DFT results

Crystal  System  Method  Remark  Lower limit of log10 of the uptake rate on TiN(100) over that on Si3N4 (400 °C)  Lower limit of log10 of the uptake rate on TiN(100) over that on Si3N4 (550 °C)  Upper limit of log10 of the uptake rate on TiN(100) over that on Si3N4 (400 °C)  Upper limit of log10 of the uptake rate on TiN(100) over that on Si3N4 (550 °C)
adsorbate-free TiN(100) versus a-Si3N4 with coverages of 4.3 NH2 nm⁻² and 4.3 NH nm⁻²  initial uptake of MoF6 after the inhibitor butanethiol (100 Pa; a full layer wherever it stays), 10 Pa precursor partial pressure  transition-state theory on rev-vdW-DF2//r2SCAN+rVV10 (no better than guessing on published processes)  this method missed its lab check on sticking probabilities; first steps on ideal surfaces, not a film's selectivity; one patch of a glass that a learned potential made; the limits are for a further step that takes 1 s or no time; the slab has a lower form; this approach missed its lab check on selectivity; uptake on TiN(100) is rough  -12.0  -12.1  -11.0  -8.6